Calculated properties

According to G₀W₀@r2SCAN, before the exciton, Cs$_2$SbBrCl$_4$ (I4mm) has a calculated G0W0 band gap without excitonic effects of 5.19 eV.

According to r2SCAN+D4, LiGeI$_3$ (P3m1) has a formation energy per atom of -0.69 eV per atom.